At the ωB97M-V/C-PCM//B3LYP-D4 level, the aqueous SiF₃-N(CH₃)₂ + HF reaction (Si–N cleavage, SiCN cluster model) (3 further explicit waters, etchant at 1 mol/L, associative path) (remark: this method missed its lab check) shows a ΔG of the product complex vs. separated reactants (25 °C) of -115.9 kJ mol⁻¹.